compound  symmetry  system  theory  result
AgSnBi  F-43m  -  rSCAN  near-Fermi-level density of states (DOS, window half-width ≈ 0.2 eV) 0.329 states/eV per atom; Fermi-surface average of v_F 5.993 10⁵ m/s
tetragonal TaMo2W  P4/mmm  -  r²SCAN  near-Fermi-level density of states (DOS, window half-width ≈ 0.2 eV) 0.432 states/eV per atom; Fermi-surface average of v_F 7.505 10⁵ m/s; modulus of rigidity (Hill average) 120.7 GPa; polycrystalline Young's modulus (Hill) 314.9 GPa; C11 475.6 GPa; C12 167.5 GPa
BaPdInGa  R3m  -  HSE06  near-Fermi-level density of states (DOS, window half-width ≈ 0.2 eV) 0.617 states/eV per atom; Fermi-surface average of v_F 5.019 10⁵ m/s
BaAgIn2  R3m  -  optB88-vdW  near-Fermi-level density of states (DOS, window half-width ≈ 0.2 eV) 0.519 states/eV per atom; Fermi-surface average of v_F 5.574 10⁵ m/s
β-tin  -  uniaxial strain ∥ [100]: -3.6%, transverse dimensions constant  TPSS  near-Fermi-level density of states (DOS, window half-width ≈ 0.2 eV) 0.452 states/eV per atom; Fermi-surface average of v_F 13.01 10⁵ m/s; uniaxial stress (tension positive) -2.388 GPa
tetragonal In2Pd  P4/nmm  -  r²SCAN  near-Fermi-level density of states (DOS, window half-width ≈ 0.2 eV) 0.249 states/eV per atom; orientationally averaged unscreened plasma frequency 6.009 eV; ω_p (basal plane) 6.875 eV; intraband plasma energy for polarisation parallel to the c axis 3.716 eV; orientation-averaged ρλ product 15.55 10⁻¹⁶ Ω m²; resistivity–mean free path product in the basal plane 12.29 10⁻¹⁶ Ω m²
Mn2AuGe  P4/mmm  -  r²SCAN+rVV10  near-Fermi-level density of states (DOS, window half-width ≈ 0.2 eV) 0.366 states/eV per atom; Fermi-surface average of v_F 6.369 10⁵ m/s; spin polarization near E_F -18.38 %; maximum spin magnetic moment on a single atom 4.140 Bohr magnetons
tetragonal AlRu3Ti2  P4/mmm  -  rev-vdW-DF2  near-Fermi-level density of states (DOS, window half-width ≈ 0.2 eV) 0.424 states/eV per atom